Computed values

According to r2SCAN, Mo interstitial in a-Sc2O3 (charge state q = +3, lowest-energy site per supercell, averaged over supercells) (remark: this method missed its lab check; a learned potential made the glass) has a distance from Mo to its nearest atom of 2.06 Å.

According to r2SCAN, Mo interstitial in a-Al2SiO5 (charge state q = +2, lowest-energy site per supercell, averaged over supercells) (remark: this method missed its lab check; a learned potential made the glass) has a distance from Mo to its nearest atom of 2.12 Å.